First-principles data

Crystal & Space group & System & Theory & Energy of substitution [eV] \\
\hline
CaAg$_{2}$S$_{2}$ & P-3m1, trigonal & $\mathrm{Hg_{Ag}}$ center, 1 out of 18 & r2SCAN meta-GGA & 1.14 \\
CaCuPtGe$_{2}$ & I-4m2, tetragonal & $\mathrm{Hf_{Ca}}$ center, 1 out of 5 & PET-OMat-S (machine-learned potential) & 1.20 \\